First-principles data

When As1 Cd6 Cs3 P5 Rb3 in P31m (-0.75% uniaxial strain along [1-100]) is calculated with HSE06, the calculated bandgap energy is 0.83 eV.
We ran HSE06 on C1 Ge1 in P3m1 (at 4 GPa) and found that its calculated bandgap energy is 2.75 eV.